Within r²SCAN, Fe2Co13 (100) (space group C2/m) is found to have a work function φ of 4.22 eV.

Within r²SCAN, Hf3AlC (010) (space group Cmcm) is found to have a work function φ of 3.93 eV.

Pd4GaSi (130) (space group Pmc2_1) was studied in r²SCAN, where its work function φ equals 4.79 eV.

La3Ni2B2N3 (114) (space group I4/mmm) (non-spin-polarized) was studied in r²SCAN, where its work function φ equals 2.19 eV.

Within r²SCAN, the (221) surface of SmRh (space group Pm-3m) is found to have a work function φ of 2.99 eV.

Within r²SCAN, a (10-10) slab of dizirconium silicide (Zr2Si) (space group P-62m) is found to have a work function φ of 3.62 eV.

Eu3CdO (110) (space group Pm-3m) was studied in r²SCAN, where its work function φ equals 2.48 eV.

Within r²SCAN, ScPt5Ge (113) (space group P4/mmm) is found to have a work function φ of 5.05 eV.

V4W3 (107) (space group I4/mmm) was studied in r²SCAN, where its work function φ equals 4.86 eV.

Within r²SCAN, NbCrSi (10-10) (space group P-62m) is found to have a work function φ of 4.04 eV.

LaIn4 (121) (space group Imma) was studied in r²SCAN, where its work function φ equals 3.83 eV.

Within r²SCAN, Sr3Ru4Ge4 (110) (space group I-43m) is found to have a work function φ of 2.67 eV.

Within r²SCAN+rVV10, fluorite-type AuIn2 (331) is found to have a work function φ of 4.30 eV.

Tb2PdAg (110) (space group Fm-3m) was studied in r²SCAN, where its work function φ equals 3.23 eV.

Within r²SCAN, the (111) surface of NbIrSi (space group Pnma) is found to have a work function φ of 4.48 eV.

hcp zinc (10-10) (space group P6_3/mmc) was studied in r²SCAN+rVV10, where its work function φ equals 4.32 eV. When Zn (hcp, P63/mmc) is measured, the work function is 4.22 eV (photoelectric).

Y2IrGe2 (20-1) (space group C2/m) was studied in r²SCAN, where its work function φ equals 2.83 eV.

tetragonal pentatantalum trisilicide (101) was studied in r²SCAN, where its work function φ equals 4.15 eV.

The (10-2) surface of Ni2V4O9 (space group P-1) was studied in r²SCAN, where its work function φ equals 4.39 eV.

Hf6C5N (10-1) (space group C2/m) was studied in GGA-PBEsol, where its work function φ equals 3.69 eV.

L11 NiCu (10-14) was studied in r²SCAN, where its work function φ equals 4.70 eV.

TiNb4C4 (131) (space group C2/m) was studied in r²SCAN, where its work function φ equals 3.42 eV.

RbMo3Te3 (21-30) (space group P6_3/m) was studied in r²SCAN+rVV10, where its work function φ equals 3.58 eV.

Sc6Cu2O (10-2) (space group P2_1/c) was studied in r²SCAN, where its work function φ equals 3.59 eV.

Within r²SCAN, Mg6Ni (111) (space group Cmcm) (non-spin-polarized) is found to have a work function φ of 3.76 eV.

fcc aluminum (100) was studied in r²SCAN+rVV10, where its work function φ equals 4.37 eV. Experiment gives the (100) surface of Al (Fm-3m) a work function of 4.2 eV (fcc, single crystal, (100) face).

The (10-11) surface of GdNi4B (space group P6/mmm) was studied in r²SCAN, where its work function φ equals 3.67 eV.

The (10-17) surface of Pd6Te (space group R-3m) was studied in r²SCAN+rVV10, where its work function φ equals 4.93 eV.

Zr3AsTe3 (001) (space group P2_1/m) was studied in GGA-PBEsol, where its work function φ equals 4.38 eV.

TiZnAl2 (111) (space group P4/mmm) was studied in r²SCAN, where its work function φ equals 4.56 eV.

Within GGA-PBEsol, Nd3Cu4Ge4 (114) (space group Immm) is found to have a work function φ of 3.77 eV.

Sc3InS (100) (space group Pnma) was studied in r²SCAN+rVV10, where its work function φ equals 2.49 eV.